Task: estimate the r2SCAN+rVV10 result for C14H10N2 (P21/c).
Answer: energy above hull (E_hull) 171 meV atom⁻¹, cohesive energy 5.41 eV per atom and density ρ 1.48 g cm⁻³